First-principles data

r²SCAN with semicore states predicts that an O atom (bonded to 2 In and 1 Ga at 1.87 to 2.22 Å) in amorphous In-Ga-Zn oxide (In:Ga:Zn = 4:2:3) (defect-free, quenched sample 1) (remark: such values missed their lab check; a learned potential made the glass) has a quadrupole coupling C_Q of ¹⁷O of 2.14 MHz.
harmonic transition-state theory on optB88-vdW//rev-vdW-DF2 predicts that the reaction SiH2I2* → SiH2I* + I* on Cu(111) (remark: the same calculation in rev-vdW-DF2 missed its lab check on barriers; an adsorbate has partly split; it probably has a faster way to split) has a log10 of the forward rate constant in s⁻¹ (200 °C) of 12.1, a log10 of the forward rate constant in s⁻¹ (300 °C) of 12.2 and a log10 of the forward rate constant in s⁻¹ (400 °C) of 12.2.
r²SCAN on rescaled PBEsol geometries predicts that a free-standing [110] NW (diameter 1.26 nm) of platinum [Fm-3m] (23-atom repeat unit, axial transport at 300 K) (remark: not checked against measurements) has a ballistic conductance of 22.0 G₀, a ballistic conductance per cross-sectional area of 1.34 ×10¹⁵ S/m², a ratio to the bulk's ballistic conductance per area of 0.661 and a ratio to the bulk's conductivity (at the same constant relaxation time) of 0.526.
r2SCAN meta-GGA gives amorphous In-Ga-Zn-O (In:Ga:Zn = 3:1:2) (without defects) (remark: such values missed their lab check; a learned potential made the glass) a mean size of the quadrupole coupling C_Q of ¹⁷O (mean over 7 quenched samples) of 3.23 MHz, a mean size of the quadrupole coupling C_Q of ¹⁷O (lowest of 7 quenched samples) of 2.95 MHz, a mean size of the quadrupole coupling C_Q of ¹⁷O (highest of 7 quenched samples) of 3.49 MHz, a scatter (1σ) of the mean size of the quadrupole coupling C_Q of ¹⁷O (over 7 quenched samples) of 0.18 MHz, a mean size of the quadrupole coupling C_Q of ⁶⁷Zn (mean over 7 quenched samples) of 20.2 MHz and a mean size of the quadrupole coupling C_Q of ⁶⁷Zn (lowest of 7 quenched samples) of 18.0 MHz.
r²SCAN+rVV10 predicts that polar orthorhombic Hf0.5Zr0.5O2 (space group Pca2_1) with 6.25% of the cations replaced by Y and 6.25% by Ta ((001) growth plane, -2% biaxial strain, disorder represented by a single quasi-random Hf14Zr14Y2Ta2O64 supercell) (remark: not checked against measurements) has a lattice constant a of 5.150 Å, a lattice constant b of 4.949 Å and a lattice constant c of 5.143 Å.
r²SCAN+rVV10//rev-vdW-DF2 gives zirconium tetrafluoride [P21/c] (remark: not checked against measurements) a harmonic enthalpy of formation at 298 K (from solid Zr and F2 gas at 1 bar) of -4.082 eV/atom.
LC-ωPBE-D3(BJ)/SMD//B3LYP-D4 with no outer waters predicts that the aqueous conversion of [Cu(NH3)(OH)(H2O)3]⁺ (square pyramidal, doublet) to [Cu(NH3)(OH)(H2O)4]⁺ (octahedral, doublet) (stoichiometry completed with H₂O(l)) (remark: not checked against measurements) has a standard Gibbs energy change at 25 °C of 13.4 kJ/mol.
HSE06-D3(BJ)//r²SCAN+rVV10 predicts that the etch step (*Si)GeF3 + H(g) → *Si• + GeHF3(g) (H• breaking the last Ge-Si back bond, from the Ge side; once the site has reacted with 2 F2) on Si0.5Ge0.5(100)-(2×1), with one F on each dimer atom (Ge site, starting bonds (Å): F 1.70, F 1.74, F 1.75, Si 2.38, cell 1.22 nm²) (remark: not checked against measurements; one random arrangement of the alloy) has an adsorption energy before reaction (negative if bound) of -0.02 eV and a reaction energy (from the separated reactants to the separated products) of -1.24 eV.
r²SCAN+rVV10 on rescaled rev-vdW-DF2 geometries predicts that atomic B on the Ru/Si-terminated CsCl-type RuSi(110) surface (1.4 B atoms/nm², most stable site) (remark: the same calculation in rev-vdW-DF2 missed its lab check on pure metals) has an adsorption energy (B taken from gaseous BH3 minus 3/2 H2, negative if exothermic) of 0.06 eV.
HSE06 on r²SCAN geometries predicts that an O atom (bonded to 1 In and 3 Zn; 3.36 Å from the defect) at interstitial H (charge -1; as H on metal; nearest metals Zn at 1.6 Å, Zn at 1.7 Å, In at 3.0 Å, Zn at 3.3 Å and In at 3.4 Å) in amorphous In-Zn oxide (In:Zn = 2:1) (remark: such values missed their lab check; a learned potential made the glass; usually not the lowest form at this charge) has a quadrupole coupling C_Q of ¹⁷O of 1.24 MHz.
r²SCAN+rVV10 gives rock-salt MgO with 1 Be for Mg in 16 formula units ((111) film at -1% biaxial strain, space group Cm) (remark: not checked against measurements) a mean bond length of Mg of 2.078 Å, a shortest bond of Mg of 2.027 Å, an effective coordination number of Mg of 5.9, a largest displacement of Mg from its ideal site of 0.08 Å, a mean bond length of Be of 1.672 Å and a shortest bond of Be of 1.671 Å.
GGA-PBEsol predicts that (Pb, F) co-doped rutile TiO2 with 1 Pb replacing Ti and 2 F replacing O in 8 formula units (most stable configuration found, fully relaxed cell, orthorhombic Imm2, parent rutile axes with a ≤ b) (remark: the same calculation in PBEsol on the r2SCAN+rVV10 structure missed its lab check) has an optical permittivity along a of 5.74, an optical permittivity along b of 5.74 and an optical permittivity along c of 6.32.
r²SCAN+rVV10 gives wurtzite ZnO with 16.7% Ca on the cation sublattice (zero external stress, random alloy modelled by one Zn40Ca8O48 SQS) a density of 5.154 g/cm³, an effective polar phonon frequency (perpendicular to c) of 401 cm-1 and an effective polar phonon frequency (along c) of 353 cm-1.
RPBE//rev-vdW-DF2 gives the (201) platinum silicide surface [Pnma] (outer planes as cut: Pt/Si/Si/Pt at depths of 0.0/0.3/0.6/0.9 Å, axes: 5.7 × 3.6 × 6.0 Å) (remark: not checked against measurements) a surface energy of 1.3 J/m².
ωB97X-D3(BJ) predicts that the gas-phase reaction CoCp(CO)2 + SiH(NH2)3 → CoH(CO)2 + Si(NH2)3(cyclo[CHCHCHCHCH]) (second reactant: a molecular model of a hydride on nitride; surface modeled: silicon nitride) (remark: another of the model's groups binds in the highest saddle, which may lie too low) has an activation entropy at 298 K and 1 bar (from separated reactants, singlet path) of -204.0 J/(mol K) and a zero-point contribution to the activation enthalpy (from separated reactants, singlet path) of 0.8 kJ/mol.
ωB97M-V//r²SCAN+rVV10 gives the reaction O-H* + Si(OMe)4 → O-Si(OMe)3* + MeOH (first ligand exchange) on amorphous SiO2 with 4.1 OH per nm² (1.45 nm² cell) (remark: not checked against measurements; one patch of a glass that a learned potential made) an adsorption energy before reaction (negative if bound) of -1.28 eV, a reaction energy (from the separated reactants to the separated products) of -0.56 eV, a reaction energy (from the separated reactants to the separated products, at the best site found) of -0.94 eV, a reaction energy (from the separated reactants to the adsorbed products, before desorption) of -0.91 eV and a desorption energy of the gaseous product of 0.35 eV.